Simulation summary

* aqueous [NiF4(H2O)2]²⁻, octahedral, triplet: B3LYP-D4/C-PCM with 12 explicit outer waters (remark: a species may have a lower form) mean bond length ⟨Ni–F⟩ 2.046 Å, mean Ni–O(water) bond distance 2.129 Å, number of solute–outer water hydrogen bonds with the solute as donor 4, count of accepted hydrogen bonds from outer-sphere water 10
* Si dangling bond (backed by three O) with added F near the interface of SiO2 on Si(001) (model 4), within non-crystalline SiO2, 3.3 Å from interface no. 1: r2SCAN meta-GGA (remark: one site in one model; its depth differs with its charge; the site was built around H, so may be tight; a lower structure may be missing; not checked against measurements) binding energy (positive if bound) relative to interstitial F 6.4 Å into the amorphous SiO2 (Fermi level at the VBM of Si) 3.96 eV, binding energy (positive if bound) relative to interstitial F 6.4 Å into the amorphous SiO2 (Fermi level at mid-gap of Si) 3.96 eV
* CH3C(CH2)CH2* dissociation to CH3C(CH)CH2* + H* at the (321) surface of molybdenum: rev-vdW-DF2 (remark: this method missed its lab check) intrinsic activation energy of the surface step, from the adsorbed reactant 0.84 eV
* DEA reaction of an isolated Bi(OH) molecule yielding Bi⁻ and neutral OH: ωB97M-V//ωB97X-D3(BJ) (remark: not checked against measurements) thermochemical threshold E_th(0 K) 1.62 eV
* gaseous Mo(PhEt)(CO), name: carbonyl(ethylbenzene)molybdenum: binary-encounter-Bethe (BEB) theory on Hartree-Fock orbitals with an ωB97M-V threshold (remark: not checked against measurements; Hartree-Fock's electronic state may differ from DFT's) 50 eV total electron ionisation (EI) cross-section 26.4 Å², 70 eV total electron ionisation (EI) cross-section 27.7 Å², 100 eV total electron ionisation (EI) cross-section 26.9 Å², 200 eV total electron ionisation (EI) cross-section 21.3 Å², 500 eV total electron ionisation (EI) cross-section 12.5 Å², 1000 eV total electron ionisation (EI) cross-section 7.61 Å²
* C (Fd-3m), F on C's site, charge -1, spin 1, about C3v symmetry, nucleus: C with 4 C at 1.46 to 1.55 Å, 1.46 Å from the atom with the most spin, mean of 3 alike: r2SCAN on HSE06 geometries (remark: in a test radical the isotropic part was over 25% off the all-electron value) isotropic ¹³C hyperfine coupling constant -10.9 MHz, dipolar part of the ¹³C hyperfine interaction, (A∥ − A_iso)/2 0.61 MHz
* SiI2OC(CH3)(CHC(CH3)(O)) adsorbed on Si-terminated PtSi(011) (axes b < a < c): r2SCAN+rVV10//rev-vdW-DF2 (remark: the same calculation in rev-vdW-DF2 missed its lab check) E_form relative to CH4, H2O, SiH4, HI and H2 gases 0.38 eV
* surface reaction hfac(ads) + CH3CH2OH(ads) → Hhfac(ads) + CH3CH2O(ads) on Ir(111), Hhfac: hexafluoroacetylacetone (enol), hfac: hexafluoroacetylacetonate: r2SCAN+rVV10//rev-vdW-DF2 (remark: the same calculation in rev-vdW-DF2 missed its lab check; a lower minimum lies just before the saddle; the top lies below the separated reactants or products) E_act vs. separately adsorbed reactants 0.03 eV
* vacant O site in amorphous In–Ga oxide (In:Ga = 2:1), independent structural model 7 with 180 atoms: HSE06 (relaxed in HSE06) (remark: a learned potential made the glass; not checked against measurements; corrected for the glass's own relaxation) long-range migration enthalpy E_m from the ground-state site, q = +2 1.36 eV
* reaction [B(OH)3] + C6H8O7 ⇌ [B(C6H6O7)(OH)(H2O)] + H2O in aqueous solution, ligand, in any protonation state: citrate: ωB97M-V/SMD//B3LYP-D4 with 12 explicit outer waters plus a DLPNO-CCSD(T) correction found without them (remark: not checked against measurements, and ωB97M-V/SMD's mean absolute error on binding constants is 1.8 log units) log10 equilibrium constant (25 °C) 0.4
* a shorted capacitor of wurtzite AlN (0001) between O-ended IrO2(101) electrodes, 8 cation planes thick, rutile IrO2 strained to fit the film, single domain: r2SCAN+rVV10 (remark: not checked against measurements; an electrode reconstructed; an interface reacted) out-of-plane electric field in the film (negative when opposite to the polarization) -2.4 MV/cm
* reaction between H2O2 and Sc(OH)2(NHSc(OH)2(H2O))(H2O) in water yielding Sc(OH)2(OOH)(H2O) and Sc(OH)2(NH2)(H2O), solutes in molecular (undissociated) form, 1 M in pure water, implicit solvation only: ωB97M-V/SMD//B3LYP-D4 (remark: checked against only a few measurements) ΔG_rxn at 25 °C -61.2 kJ/mol, ΔE_rxn (electronic) -57.2 kJ/mol
* carbon at the asymmetric (10 -9 -1 7)/(5 -11 6 7) grain boundary with 22° misorientation in hexagonal close-packed ruthenium, lowest-energy configuration found, 1.69 solute atoms/nm²: r2SCAN + Landauer transport (remark: this method missed its lab check on pure metals' clean boundaries; the solute changed the boundary's structure) excess specific resistance relative to the clean boundary -0.019 fΩ m², specific resistance (resistance × area) 0.643 fΩ m², average electron reflection coefficient, incident from the (10 -9 -1 7) grain 50.0 %, average electron reflection coefficient, incident from the (5 -11 6 7) grain 51.1 %, Landauer conductance per unit cross-sectional area 0.7861 ×10¹⁵ S/m²
* amorphous indium-zinc oxide (1:1 In:Zn), O atom (neighbours Zn at 1.95 Å (which has 4 O), Zn at 2.01 Å (4 O), In at 2.23 Å (4 O), In at 2.30 Å (7 O); 2.72 Å from the defect) at an O vacancy (charge +1; the missing O was bonded to 1 In and 3 Zn; nearest metals In at 1.7 Å, Zn at 2.2 Å, Zn at 2.4 Å, Zn at 2.9 Å and Zn at 3.3 Å): HSE06 on r2SCAN geometries (remark: a learned potential made the glass; it may ionize in a larger cell; this form is never the stable one in HSE06) s contribution to the local spin moment in the PAW sphere 0.006 electrons, l = 1 projected spin population in the atom's PAW augmentation sphere 0.057 electrons
* gaseous RuI(CO), name: carbonyliodoruthenium: ωB97M-V//ωB97X-D3(BJ) (remark: not checked against measurements; a ground state's spin is unsure; probably a little low, as the bonds to iodine come out too short) electron affinity (vertical) 2.39 eV
* a-Si3N4 slab terminated by NH2 (4.3 nm⁻²) and NH (4.3 nm⁻²), trichloro(cyclopentadienyl)hafnium adsorbed on a full inhibitor layer of acetic acid (bound by AcOH + NH2* → C2H3O2* + NH3; 4.3 per nm²), less one molecule per cell,, 1.16 nm² supercell, gas pressure 10 Pa: transition-state theory on HSE06-D3(BJ)//r2SCAN+rVV10 (remark: not checked against measurements; one patch of a glass that a learned potential made; the slab has a lower form; with estimated vibrations) log10 of the equilibrium fractional coverage of the molecular (non-dissociated) precursor state at 250 °C, ignoring its reactions -0.7